With r²SCAN on HSE06 geometries, we obtain for the silicon-titanium pair (Si_Al–Ti_Al) in wurtzite aluminium nitride (charge 0, spin 1, about C1 symmetry, nucleus: Ti with 4 N at 2.06 to 2.18 Å, part of the defect and with the most spin) (remark: transition-metal guests' couplings missed their lab check; the orbital term is left out, and may be large; in a test radical the isotropic part was over 25% off the all-electron value) a ⁴⁷Ti anisotropic hyperfine coupling b (A∥ = a + 2b) of -3.17 MHz.
With DD-PBE0 on HSE06 geometries, we obtain for a tantalum atom occupying a titanium lattice site (Ta_Ti) in rutile titanium(IV) oxide (charge 0, spin 1/2, about C2v symmetry, nucleus: Ti with 6 O at 2.00 to 2.03 Å, with the most spin) (remark: hardly checked against measurements for such a metal; the defect's images may have set the spin's place; the orbital term is left out, and may be large) a ⁴⁷Ti anisotropic hyperfine coupling b (A∥ = a + 2b) of 10.3 MHz.
Calculations on O on C's site next to Ti on Si's site in 4H-SiC in P63mc (4H polytype, charge -1, spin 1/2, on the hexagonal site of C and the quasi-cubic site of Si, about Cs symmetry, nucleus: Ti with 1 O at 2.04 Å, 3 C at 2.07 to 2.30 Å and 1 Si at 2.61 Å, part of the defect and with the most spin) with PBEsol on HSE06 geometries (remark: transition-metal guests' couplings missed their lab check; the orbital term is left out, and may be large) yield a ⁴⁷Ti anisotropic hyperfine coupling b (A∥ = a + 2b) of 8.83 MHz.